Simulation summary

compound; system; functional; remark; ¹⁷O QCC (C_Q) [MHz]
amorphous indium-zinc oxide (1:5 In:Zn); "O atom (bonded to 3 Zn; 2.86 Å from the defect) at an O vacancy holding one H (charge +1; as H on metal; the missing O was bonded to 4 Zn; nearest metals Zn at 2.0 Å, Zn at 2.1 Å, Zn at 2.2 Å, Zn at 2.6 Å and Zn at 3.6 Å)"; HSE06 on r2SCAN geometries; "such values missed their lab check; a learned potential made the glass; includes a lasting rearrangement of the glass"; 2.98
amorphous multicomponent oxide with In, Ga and Zn cations in a mole ratio of 1:1:4; "O atom (bonded to 1 In, 2 Ga and 1 Zn; 3.01 Å from the defect) at an O vacancy holding one H (charge +1; as H on metal; the missing O was bonded to 1 Ga and 3 Zn; nearest metals Ga at 1.7 Å, Zn at 1.9 Å, Zn at 2.5 Å, Zn at 2.6 Å and Zn at 3.2 Å)"; HSE06 on r2SCAN geometries; "such values missed their lab check; a learned potential made the glass; includes a lasting rearrangement of the glass"; 1.52